Crystal & Symmetry & Functional & Result \\
\hline
K₄TlY₃O₈ & R3̄m, #166 & DFT (r2SCAN) & K 3p orbital occupancy per atom 6.0; occupied K 3p band center relative to the valence band maximum -12.24 eV; Tl 6s orbital occupancy per atom 0.9; occupied Tl 6s band center relative to the valence band maximum -4.89 eV; Tl 6p orbital occupancy per atom 0.7; occupied Tl 6p band center relative to the valence band maximum -2.22 eV \\
Zn₁₃Al₃ & Amm2, #38 & DFT (r2SCAN) & Zn 3d orbital occupancy per atom 10; occupied Zn 3d band center relative to the Fermi level -8.08 eV; Al 3p orbital occupancy per atom 3.0; occupied Al 3p band center relative to the Fermi level -4.68 eV \\
C₁₆H₁₄CuO₆ & P2₁/c, #14 & r2SCAN+rVV10 & Cu 3d orbital occupancy per atom 9.2; occupied Cu 3d band center relative to the valence band maximum -2.12 eV; H 1s orbital occupancy per atom 0.6; occupied H 1s band center relative to the valence band maximum -5.75 eV; C 2p orbital occupancy per atom 2.7; occupied C 2p band center relative to the valence band maximum -4.76 eV \\
CuRhF₅ & C2/c, #15 & r2SCAN+U+rVV10 & Cu 3d orbital occupancy per atom 9.1; occupied Cu 3d band center relative to the valence band maximum -4.40 eV; Rh 4d orbital occupancy per atom 7.1; occupied Rh 4d band center relative to the valence band maximum -2.04 eV; F 2p orbital occupancy per atom 5.6; occupied F 2p band center relative to the valence band maximum -4.64 eV \\
ScCo₂Ge₄ & Pnma, #62 & DFT (r2SCAN) & Sc 3d orbital occupancy per atom 2.0; occupied Sc 3d band center relative to the Fermi level -2.75 eV; Co 3d orbital occupancy per atom 8.0; occupied Co 3d band center relative to the Fermi level -1.97 eV; Ge 4s orbital occupancy per atom 1.4; occupied Ge 4s band center relative to the Fermi level -9.13 eV \\
Al2SnOCl6 & P21/c & r2SCAN+rVV10 & O 2p orbital occupancy per atom 5.2; occupied O 2p band center relative to the valence band maximum -4.14 eV; Cl 3p orbital occupancy per atom 5.4; occupied Cl 3p band center relative to the valence band maximum -2.02 eV \\
Ti₂Ir₃Pt₃ & Pmmm, #47 & DFT (r2SCAN) & Ti 3d orbital occupancy per atom 2.8; occupied Ti 3d band center relative to the Fermi level -3.06 eV; Ir 5d orbital occupancy per atom 7.9; occupied Ir 5d band center relative to the Fermi level -3.41 eV; Pt 5d orbital occupancy per atom 8.8; occupied Pt 5d band center relative to the Fermi level -4.34 eV \\
Ba2BiInS5 & Cmc21 & r2SCAN+rVV10 & Ba 5p orbital occupancy per atom 6.0; occupied Ba 5p band center relative to the valence band maximum -12.00 eV; Bi 6s orbital occupancy per atom 1.9; occupied Bi 6s band center relative to the valence band maximum -9.64 eV; Bi 6p orbital occupancy per atom 2.2; In 5s orbital occupancy per atom 1.0 \\
Ca3PdSn3Ge2 & P-62m & DFT (r2SCAN) & Pd 4d orbital occupancy per atom 9.4; occupied Pd 4d band center relative to the Fermi level -3.51 eV; Sn 5s orbital occupancy per atom 1.5; occupied Sn 5s band center relative to the Fermi level -7.46 eV; Sn 5p orbital occupancy per atom 2.9; occupied Sn 5p band center relative to the Fermi level -3.26 eV \\
ScGaAl & Immm, #71 & DFT (r2SCAN) & Al 3p orbital occupancy per atom 2.2; occupied Al 3p band center relative to the Fermi level -3.50 eV \\
half-Heusler ZrIrSb & - & DFT (r2SCAN) & Zr 4d orbital occupancy per atom 3.0; occupied Zr 4d band center relative to the valence band maximum -2.16 eV; Ir 5d orbital occupancy per atom 8.1; occupied Ir 5d band center relative to the valence band maximum -2.73 eV; Sb 5s orbital occupancy per atom 1.5; occupied Sb 5s band center relative to the valence band maximum -10.01 eV \\
Sc₄Nb₂In₃C₃ & C2/c, #15 & DFT (r2SCAN) & Sc 3d orbital occupancy per atom 1.8; occupied Sc 3d band center relative to the Fermi level -2.05 eV; Nb 4d orbital occupancy per atom 4.0; occupied Nb 4d band center relative to the Fermi level -2.66 eV; In 5s orbital occupancy per atom 1.2; occupied In 5s band center relative to the Fermi level -5.19 eV \\
PdTl₂ & I4/mcm, #140 & DFT (r2SCAN) & Pd 4d orbital occupancy per atom 9.3; occupied Pd 4d band center relative to the Fermi level -2.85 eV; Tl 6s orbital occupancy per atom 1.4; occupied Tl 6s band center relative to the Fermi level -6.13 eV; Tl 6p orbital occupancy per atom 1.6; occupied Tl 6p band center relative to the Fermi level -3.49 eV \\
TaFeIr₂ & P4/mmm, #123 & DFT (r2SCAN) & Ta 5d orbital occupancy per atom 3.9; occupied Ta 5d band center relative to the Fermi level -3.84 eV; Fe 3d orbital occupancy per atom 6.6; occupied Fe 3d band center relative to the Fermi level -2.92 eV; Ir 5d orbital occupancy per atom 8.0; occupied Ir 5d band center relative to the Fermi level -3.64 eV \\
RbAg₂SbSe₄ & I4̄2m, #121 & r2SCAN+rVV10 & Sb 5p orbital occupancy per atom 2.6; Se 4p orbital occupancy per atom 4.7; occupied Se 4p band center relative to the valence band maximum -2.97 eV \\
Rb₂CeCl₄F₂ & C2/m, #12 & r2SCAN+rVV10 & Cl 3p orbital occupancy per atom 5.5; occupied Cl 3p band center relative to the valence band maximum -0.90 eV; F 2p orbital occupancy per atom 5.4; occupied F 2p band center relative to the valence band maximum -2.81 eV \\
MnNi₆In & P4/mmm, #123 & DFT (r2SCAN) & Mn 3d orbital occupancy per atom 5.7; occupied Mn 3d band center relative to the Fermi level -2.57 eV; Ni 3d orbital occupancy per atom 8.8; occupied Ni 3d band center relative to the Fermi level -1.95 eV; In 5s orbital occupancy per atom 1.3; occupied In 5s band center relative to the Fermi level -6.79 eV \\
Sc₂HfNbO & P4/mmm, #123 & DFT (r2SCAN) & O 2p orbital occupancy per atom 4.9; occupied O 2p band center relative to the Fermi level -6.67 eV \\
Ir₃S₄ & C2/m, #12 & DFT (r2SCAN) & Ir 5d orbital occupancy per atom 7.7; occupied Ir 5d band center relative to the Fermi level -3.01 eV; S 3p orbital occupancy per atom 4.3; occupied S 3p band center relative to the Fermi level -5.19 eV \\
KGaCl₃ & P2₁/c, #14 & r2SCAN+rVV10 & K 3p orbital occupancy per atom 6.0; occupied K 3p band center relative to the valence band maximum -12.30 eV; Ga 4s orbital occupancy per atom 1.0; occupied Ga 4s band center relative to the valence band maximum -6.34 eV; Ga 4p orbital occupancy per atom 1.6; Cl 3p orbital occupancy per atom 5.5 \\
BaNi₂Sb₂ & C2/m, #12 & DFT (r2SCAN) & Sb 5p orbital occupancy per atom 3.9; occupied Sb 5p band center relative to the Fermi level -3.30 eV \\
Ca₂Fe₂Si₂N & C2/m, #12 & DFT (r2SCAN) & Fe 3d orbital occupancy per atom 6.7; occupied Fe 3d band center relative to the Fermi level -2.60 eV; Si 3p orbital occupancy per atom 3.5; occupied Si 3p band center relative to the Fermi level -2.77 eV; N 2p orbital occupancy per atom 4.4; occupied N 2p band center relative to the Fermi level -4.25 eV \\
Li₂CaZrS₄ & P2/m, #10 & DFT (r2SCAN) & Zr 4d orbital occupancy per atom 2.6; S 3p orbital occupancy per atom 5.0; occupied S 3p band center relative to the valence band maximum -1.95 eV \\
Rh2MnSi & P4/mmm & DFT (r2SCAN) & Rh 4d orbital occupancy per atom 8.4; occupied Rh 4d band center relative to the Fermi level -3.51 eV; Mn 3d orbital occupancy per atom 5.5; occupied Mn 3d band center relative to the Fermi level -3.15 eV; Si 3p orbital occupancy per atom 2.8; occupied Si 3p band center relative to the Fermi level -5.17 eV \\
Au₂InGaO₆ & C2/c, #15 & DFT (r2SCAN) & Ga 4s orbital occupancy per atom 0.5; occupied Ga 4s band center relative to the valence band maximum -6.43 eV; Ga 4p orbital occupancy per atom 0.7; occupied Ga 4p band center relative to the valence band maximum -4.42 eV; O 2p orbital occupancy per atom 4.9; occupied O 2p band center relative to the valence band maximum -3.40 eV \\
La3GaTe2 & Fddd & r2SCAN+rVV10 & Ga 4p orbital occupancy per atom 2.3; occupied Ga 4p band center relative to the Fermi level -0.50 eV; Te 5s orbital occupancy per atom 1.6; occupied Te 5s band center relative to the Fermi level -11.59 eV; Te 5p orbital occupancy per atom 4.4; occupied Te 5p band center relative to the Fermi level -3.31 eV \\
CeRuSiH & P4/nmm & DFT (r2SCAN) & Ce 5d orbital occupancy per atom 2.0; occupied Ce 5d band center relative to the Fermi level -2.98 eV; Ce 4f orbital occupancy per atom 1.1; occupied Ce 4f band center relative to the Fermi level -0.45 eV; Ru 4d orbital occupancy per atom 7.5; occupied Ru 4d band center relative to the Fermi level -2.50 eV \\
NH4H2PO4 & P212121 & r2SCAN+rVV10 & O 2p orbital occupancy per atom 5.0; occupied O 2p band center relative to the valence band maximum -2.61 eV \\
TiAu₅Zn₄ & Pmmm, #47 & DFT (r2SCAN) & Ti 3d orbital occupancy per atom 2.9; occupied Ti 3d band center relative to the Fermi level -1.88 eV; Au 5d orbital occupancy per atom 9.7; occupied Au 5d band center relative to the Fermi level -5.14 eV; Zn 3d orbital occupancy per atom 10; occupied Zn 3d band center relative to the Fermi level -7.89 eV \\
Ba₄In₃Ge & Pmm2, #25 & DFT (r2SCAN) & Ge 4s orbital occupancy per atom 1.6; occupied Ge 4s band center relative to the Fermi level -7.67 eV; Ge 4p orbital occupancy per atom 3.7; occupied Ge 4p band center relative to the Fermi level -1.36 eV \\
HoBi₂O₄Cl & P4/mmm, #123 & DFT (r2SCAN) & Ho 5d orbital occupancy per atom 1.1; occupied Ho 5d band center relative to the valence band maximum -2.95 eV; Bi 6s orbital occupancy per atom 1.7; occupied Bi 6s band center relative to the valence band maximum -8.14 eV; Bi 6p orbital occupancy per atom 1.4; occupied Bi 6p band center relative to the valence band maximum -3.39 eV \\
FeAlIrO₆ & P3̄1c, #163 & r2SCAN+U & O 2p orbital occupancy per atom 5.0; occupied O 2p band center relative to the Fermi level -3.62 eV \\